HfIr6Ga5 (Immm); HSE06; density of electronic states g(E) within roughly 0.4 eV on either side of the Fermi level 0.227 states/eV per atom
YMn8Fe4 (I4/mmm), neutral Mn vacancy (10-fold site), 26-atom cell; HSE06; density of electronic states g(E) within roughly 0.4 eV on either side of the Fermi level 0.483 states/eV per atom; degree of spin polarisation around E$_F$ -43.73 %; total magnetic moment per cell 79.05 μ_B; largest single-site spin moment (m$_{max}$) 4.090 μ_B